tungsten monocarbide (space group P2$_{1}$3) | BEEF-vdW | formation energy 0.7 eV/atom; vs measured: WC (simple hexagonal metal sublattice, P-6m2): formation enthalpy = -41 kJ/mol (298 K)
Ti$_{4}$AuAsO$_{2}$ (space group P$\bar{6}$m2) | r²SCAN | formation energy -1.6 eV/atom
VTiTaSi3 (space group Imm2) | r²SCAN | formation energy -0.2 eV/atom
AlGaB$_{4}$ (space group C2/m) | HSE (remark: doubtful: it includes the strain energy of another functional's geometry) | formation energy 0.2 eV/atom